Calculated properties

In the lab, Mg2TiO4 (Fd-3m) shows a formation enthalpy of -2164 kJ/mol, or -3.2041 eV/atom (298 K).
Q: What does DFT-r2SCAN give for Mg₂TiO₄ in Imma, orthorhombic?
A: The E_form is -3.14 eV per atom.

Task: estimate the r2SCAN+rVV10 result for ScH in F-43m, cubic.
Answer: E_form -0.49 eV per atom

Task: estimate the r2SCAN+rVV10 result for RbScSe₄ in P4/nbm, tetragonal.
Answer: E_form -1.23 eV per atom

In the lab, AlI3 (P21/c) shows a formation enthalpy of -302.9 kJ/mol (polycrystal, 298.15 K, solution calorimetry).
Task: estimate the r2SCAN+rVV10 result for AlI₃ in Imm2, orthorhombic.
Answer: E_form -0.72 eV per atom